Ba3CoN2O (P4/mmm) by PBEsol → bulk modulus 70 GPa
tetragonal Rb5AgO2Te (P4/mmm) by GAM → bulk modulus 19 GPa
orthorhombic KGaH2 (Cmcm) by PBEsol0 → bulk modulus 22 GPa
In2BiAs (I-42d) by PET-OMAD-S (machine-learned potential) → bulk modulus 42 GPa